[DFT-PBEsol] Al₄PAs₂Sb [Pmm2, No. 25], under uniaxial strain of +0.8% in the [100] direction (remark: doubtful): mean high-frequency relative permittivity = 10.13
[DFT-PBEsol] rocksalt silver chloride [Fm3̄m, No. 225]: mean high-frequency relative permittivity = 5.471, static refractive index n(0) averaged over directions = 2.339, ne − no = 0.000; vs measured: electronic permittivity 4 (table mostly at 300 K), refractive index 2.002 (single crystal, long-wavelength electronic limit n_inf, extrapolated)
[DFT-PBEsol] zincblende aluminum antimonide: mean high-frequency relative permittivity = 11.98; vs measured: electronic permittivity 10.24 (cubic)
[DFT-PBEsol] strontium titanate (SrTiO₃) [Amm2, No. 38], under uniaxial strain of +1.6% in the [100] direction (remark: doubtful: the cell may not be fully relaxed): mean high-frequency relative permittivity = 6.312; vs measured: unstrained SrTiO3 (Pm-3m): electronic permittivity 6.2 (square of refractive index)
[DFT-PBEsol] Mg₂CdZnSe₄ [R3̄m, No. 166] (remark: doubtful): mean high-frequency relative permittivity = 9.010, static refractive index n(0) averaged over directions = 3.002
[DFT-PBE] zirconium(IV) nitride (Zr₃N₄) [Fd3̄m, No. 227] (remark: doubtful): mean high-frequency relative permittivity = 10.45, static refractive index n(0) averaged over directions = 3.232; vs measured: Zr3N4 (phase not stated): refractive index 3.2
[PBE+D3(BJ)] Al4Te2SeS [P3m1], +1.6% biaxial strain in the (0001) plane, other dimensions held (remark: doubtful): mean high-frequency relative permittivity = 7.541
[PBE+D3(BJ)] InSbSe2Te [R3m] (remark: doubtful): mean high-frequency relative permittivity = 25.79
[DFT-PBE] magnesium oxide (MgO) [P4₂/mnm, No. 136]: mean high-frequency relative permittivity = 2.939; vs measured: MgO (phase not stated): electronic permittivity 2.95 (optical frequencies)
[DFT-PBEsol] Na₂SnTeO₆ [R3̄, No. 148] (remark: doubtful): mean high-frequency relative permittivity = 4.424
[PBE+D3(BJ)] ordered SnSe₁.₂₅S₀.₇₅ [Cm, No. 8], uniaxial [001] strain of +4.5%, laterally clamped (remark: doubtful): mean high-frequency relative permittivity = 9.516, static refractive index n(0) averaged over directions = 3.085
[DFT-PBE] ordered Zr₀.₅Hf₀.₅O₂ [P4̄m2, No. 115]: mean high-frequency relative permittivity = 5.256
[DFT-PBE] titanium orthosilicate (TiSiO₄) [Cmmm, No. 65], under biaxial strain of +1.6% in the (001) plane, other dimensions fixed (remark: doubtful): mean high-frequency relative permittivity = 5.810
[DFT-PBEsol] ZnCdSSe [R3m] (remark: doubtful): mean high-frequency relative permittivity = 6.981, static refractive index n(0) averaged over directions = 2.642
[DFT-PBEsol] KBr [F-43m]: mean high-frequency relative permittivity = 2.089, static refractive index n(0) averaged over directions = 1.445, ne − no = 0.000; vs measured: KBr (Fm-3m): electronic permittivity 2.34, refractive index 1.5898 (at 404.656 nm, 295.15 K)
[DFT-PBEsol] zinc-blende ZnSe [F-43m], -0.75% biaxial strain in the (110) plane (remark: doubtful): mean high-frequency relative permittivity = 7.410, static refractive index n(0) averaged over directions = 2.722; vs measured: unstrained ZnSe (F-43m): refractive index 2.61 (at 600 nm); unstrained ZnSe (cubic, F-43m): electronic permittivity 5.9